Computed values

When Zr2TiNbSi4 (space group Pm) is calculated with r2SCAN meta-GGA, the Nb-site bond length averaged over the 7 nearest neighbours is 2.708 Å.

When C4H4TlI3N2 (space group P-1) (-0.75% uniaxial strain along [010]) is calculated with GW (G₀W₀@r2SCAN), the computed E_g is 3.9 eV.

We ran r2SCAN meta-GGA on Cu2HgSiTe4 (space group Pmn21) and found that its hole conductivity effective mass (directional harmonic mean) is 0.195 m₀.

We ran PET-MAD-S 1.6 (machine-learned potential) on In2TaNbO8 (space group P2) (-1.2% equibiaxial strain in (010)) and found that its strain energy is 3.128 meV per atom and its half-trace of the in-plane stress tensor (compression negative) is -3.489 GPa.